First-principles data

Compound; Space group; System; Method; Remark; Result
orthorhombic GaInPSb; Pmm2; -; PBE+D2; doubtful: it includes the strain energy of another functional's geometry; E_form -0.02 eV/atom
orthorhombic NiCoSi₂; Pmm2; -; PBEsol; doubtful: it includes the strain energy of another functional's geometry; E_form -0.56 eV/atom
tetragonal rubidium tetrachloropalladate (Rb₂PdCl₄); P4/mmm; -; PBE; without LO-TO splitting; highest optical phonon frequency at Γ 309 cm^-1
Nb₂CGa MAX phase; -; -; PBEsol; -; E_form -0.63 eV/atom
orthorhombic NiCoTi₂Si₂; Amm2; ε_biax = -1.5% in the (010) plane; PBEsol; -; cell volume per atom 12.4 A^3/atom
tetragonal Pt₃Ir; P4/mmm; +3.6% shear deformation between [100] and [001]; PBE; -; "⟨dNN⟩ 2.737 angstrom; minimum distance from Pt to its nearest neighbors 2.720 angstrom; longest Pt–neighbour distance in the first coordination sphere 2.885 angstrom"
Sc2InGaN4; P2/m; -; PBE; -; "ρ 5.989 g/cc; ⟨dNN⟩ 2.232 angstrom; unit-cell parameter a 5.434 angstrom; length of lattice vector b 3.219 angstrom; lattice parameter c 5.566 angstrom; conventional unit-cell parameter β 109.7 degrees"
orthorhombic Ti₂SiGe; Pmmm; -3% uniaxial deformation along [001]; revTPSS; -; mean density of states in a window of roughly ±0.2 eV centred on EF 0.557 states/eV per atom
triclinic CoRh₃Li₄O₈; P1̄; -; PBE+U; -; maximum spin magnetic moment on a single atom 2.710 μ_B
rhombohedral LiHTa₂O₆; R3; -; PBEsol; -; "lowest zone-center optical phonon frequency (negative if imaginary) -1395 cm^-1; average high-frequency dielectric constant 4.670; static refractive index n(0) averaged over directions 2.161; birefringence (ne − no) -0.614"
trigonal SnSi₃O₈; P3m1; -; SCAN; -; directional harmonic mean hole mass ⟨1/mh*⟩⁻¹ 2.177 m_e
orthorhombic NiFeB; Ima2; -; PBEsol; -; cell volume per atom 8.6 A^3/atom
Cu2HgSnS4; I-4; -; r2SCAN; -; E_form -0.40 eV/atom
monoclinic WTi₂Si₂Ge₄; C2; -; r2SCAN; -; mean density of states in a window of roughly ±0.2 eV centred on EF 0.281 states/eV per atom
rhombohedral Sn₂CoCu₂Ag₃; R3m; -; PBE; doubtful: it includes the strain energy of another functional's geometry; E_form 0.25 eV/atom
rhombohedral AgNi; R3̄m; -; WC; -; calculated band-gap energy 0.00 eV
monoclinic IrRu₂HfO₈; C2/m; +2.4% uniaxial deformation along [100]; PBE; -; cell volume per atom 11.4 A^3/atom
orthorhombic titanium monosilicide (TiSi); Cmmm; -; r2SCAN; without LO-TO splitting; highest optical phonon frequency at Γ 368 cm^-1
trigonal MoNbN₂; P3̄m1; ε_biax = +1% in the (0001) plane; r2SCAN; -; "mean density of states in a window of roughly ±0.2 eV centred on EF 0.399 states/eV per atom; mean Fermi velocity ⟨vF⟩ 5.875 10⁵ m/s; E_strain 4.127 meV/atom; half-trace of the in-plane stress tensor (compression negative) 6.438 GPa"
tetragonal MnMgTe₂; P4̄m2; -; TPSS; -; maximum spin magnetic moment on a single atom 4.236 μ_B
rock-salt cadmium selenide; -; -; PBE; -; mean Fermi velocity ⟨vF⟩ 4.329 10⁵ m/s
NbWS2Te2; P-6m2; -3.6% biaxial strain in the (0001) plane; rev-vdW-DF2; -; "unit-cell parameter a 3.291 angstrom; lattice parameter c 13.20 angstrom; ρ 7.998 g/cc; ⟨dNN⟩ 2.595 angstrom; minimum distance from W to its nearest neighbors 2.721 angstrom; longest W–neighbour distance in the first coordination sphere 2.721 angstrom"
trigonal NbTaHfC₃; P3̄m1; ordering with P3̄m1 symmetry, 33% of pairs unlike; PBE; -; "ρ 11.62 g/cc; ⟨dNN⟩ 2.253 angstrom; unit-cell parameter a 3.202 angstrom; lattice parameter c 15.72 angstrom"
orthorhombic Mo₃WS₈; Pmm2; -; PBE0@PBE; -; calculated Eg^dir 2.600 eV